Simulation summary

Q: What does hybrid DFT (HSE06) give for a vacancy on the S sublattice in AgZnGaS₃ in No. 8 (site 2a at 0.5 0 0.7) (remark: further charges may be stable)?
A: The (+2/0) transition level above the valence band is 0.45 eV and the (+2/0) transition level below the conduction band is 1.48 eV.

Task: estimate the r²SCAN with HSE06 band edges result for O-site N in β-tungstia in No. 60 (site 8d at 0.22 0.49 0.01).
Answer: (+1/-1) transition level above the valence band 1.64 eV and (+1/-1) transition level below the conduction band 1.24 eV

Q: What does r²SCAN with HSE06 band edges give for Si on the N site in Si₂(CN₂)N₂ in No. 41 (site 8b at 0.03 0.09 0.06) (remark: further charges may be stable)?
A: The (+3/+1) transition level above the valence band is 1.15 eV, the (+3/+1) transition level below the conduction band is 4.63 eV, the (0/-1) acceptor level above the valence band is 3.89 eV and the (0/-1) acceptor level below the conduction band is 1.89 eV.

Task: estimate the DD-RSH-CAM result for Si-site P in wadsleyite (dimagnesium silicate).
Answer: (+1/-1) transition level above the valence band 6.55 eV and (+1/-1) transition level below the conduction band 2.30 eV

Task: estimate the r²SCAN with HSE06 band edges result for the O self-interstitial in tetragonal dizinc titanate.
Answer: (+2/+1) double donor level above the valence band 0.78 eV, (+2/+1) double donor level below the conduction band 3.38 eV, (0/-1) acceptor level above the valence band 2.65 eV, (0/-1) acceptor level below the conduction band 1.51 eV, (-1/-2) double acceptor level above the valence band 2.96 eV and (-1/-2) double acceptor level below the conduction band 1.20 eV

Q: What does r²SCAN with HSE06 band edges give for Br on Se's site in YSc3Se6 in P21/m (site 2e at 0.45 0.25 0.11)?
A: The (+1/0) donor level above the valence band is 1.14 eV and the (+1/0) donor level below the conduction band is 0.03 eV.

Q: What does hybrid DFT (HSE06) give for O-site N in aluminium orthovanadate (AlVO₄) in No. 12 (site 4i at 0.14 0 0.01) (remark: further charges may be stable)?
A: The (+3/+2) triple donor level above the valence band is 1.31 eV, the (+3/+2) triple donor level below the conduction band is 2.56 eV, the (+2/-1) transition level above the valence band is 1.96 eV and the (+2/-1) transition level below the conduction band is 1.91 eV.

Q: What does DD-RSH-CAM give for a vacancy on the Se sublattice in ordered ZnTe₀.₅Se₀.₅ in No. 115?
A: The (+2/0) transition level above the valence band is 1.22 eV and the (+2/0) transition level below the conduction band is 1.21 eV.

Task: estimate the r²SCAN with HSE06 band edges result for Zn-site Li in CZSiS (Cu₂ZnSiS₄) in No. 7.
Answer: (0/-1) acceptor level above the valence band 0.17 eV and (0/-1) acceptor level below the conduction band 2.88 eV

Q: What does r²SCAN with HSE06 band edges give for Mg-site Tm in MgGa₂SiN₄ in No. 121 (remark: 4f levels left out)?
A: The (+1/0) donor level above the valence band is 4.15 eV and the (+1/0) donor level below the conduction band is 0.05 eV.

Q: What does DFT (r2SCAN) give for Ti on Hf's site next to Y on Zr's site in HfZrO4 in Pc (an ordered alloy) (remark: the host may rearrange around Ti_Hf–Y_Zr(+1))?
A: The (+1/0) donor level above the valence band is -0.06 eV.

Q: What does hybrid DFT (HSE06) give for H at an interstitial site in antiperovskite Sr₃BiN?
A: The (+1/0) donor level above the valence band is 0.92 eV and the (+1/0) donor level below the conduction band is 0.00 eV.